First-principles data

Compound	Space group	Method	Remark	net spin moment [μB/atom]
orthorhombic perovskite YbVO$_{3}$	-	r²SCAN	-	0.2
Gd$_{6}$Zn$_{23}$	Fm-3m	r²SCAN	-	0.0
15R-zinc(II) sulfide	-	r2SCAN+rVV10	-	0.0
ScMg$_{5}$	P-62m	r²SCAN	-	0.0
TaSe5	Cmcm	r2SCAN+D4	-	0.0
CsCl-type LaCd	Pm-3m	r²SCAN	-	0.2
disodium dichromate	P-1	r²SCAN	-	0.0
Hf$_{5}$Si$_{3}$N	P6$_{3}$/mcm	r2SCAN+rVV10	-	0.0
Mg$_{2}$Ag$_{5}$Sn	P4/mmm	r2SCAN+rVV10	-	0.0
La$_{6}$Ir$_{2}$Pt	P-31m	r²SCAN	-	0.0
CdGe2Te3	Immm	r2SCAN+rVV10	-	0.0
Nb$_{3}$GaC	Cmcm	r²SCAN	-	0.0
Sc$_{6}$Sn$_{2}$O	Fm-3m	r2SCAN+rVV10	-	0.5
AgCu$_{3}$In$_{4}$Te$_{8}$	P1	r2SCAN+rVV10	-	0.0
thiogallate-type cadmium aluminum selenide	-	r²SCAN	-	0.0
In$_{3}$AsSe$_{6}$	P-1	r2SCAN+rVV10	-	0.0
aluminum monosulfide	R-3m	r2SCAN+rVV10	-	0.0
CaMn$_{2}$F$_{6}$	P4$_{2}$/mnm	r²SCAN	-	0.0
La2NiOsO6	P21/c	r²SCAN	-	0.0
Zn$_{2}$GeSiN$_{4}$	P2$_{1}$	r²SCAN	-	0.0
Ca$_{3}$Al$_{8}$RhO$_{16}$	Cm	r²SCAN	the magnetic order is undecided	0.1
Pd4Cu5Al	P-1	r²SCAN	-	0.0
Cu$_{3}$AlS$_{4}$	I-42m	r²SCAN	-	0.0
K2ThO3	C2/c	r²SCAN	-	0.0
Cd$_{2}$GeSiAs$_{4}$	I-4	r²SCAN	-	0.0
rock-salt CsF	Fm-3m	r²SCAN	-	0.0
Tl3WO7	Cmcm	r²SCAN	-	0.0
Y$_{2}$FeSbO$_{7}$	Imma	r²SCAN	-	0.0
W$_{3}$Al$_{2}$C	P4$_{1}$32	r²SCAN	-	0.0
Y$_{2}$FeGe$_{4}$	P2$_{1}$	r²SCAN	-	0.0
AgZn$_{3}$InS$_{5}$	P1	r²SCAN	-	0.0
Zr$_{4}$ZnC$_{2}$	Cmcm	r²SCAN	-	0.0